First-principles data

Ag6P2TeS7 (Pm, monoclinic)
functional: SCAN+rVV10
remark: doubtful: it includes the strain energy of another functional's geometry
ΔHf: -0.2 eV per atom

CrMoV2 (Fm-3m, cubic), (110) slab, 8.4 Å film
functional: r2SCAN
work function Φ: 4.7 eV